First-principles data

Calculations on monoclinic CoAl [C2/m, no. 12] with GGA-PBEsol yield a mean radius of the first coordination shell around the cobalt site of 2.489 Å.
Calculations on Co3In2Bi2 [C2/m] with r²SCAN yield a mean radius of the first coordination shell around the cobalt site of 2.751 Å.
With GGA-PBEsol, we obtain for monoclinic Co₃Na₂P₂Cl₂ [C2/c, no. 15] a mean radius of the first coordination shell around the cobalt site of 2.348 Å.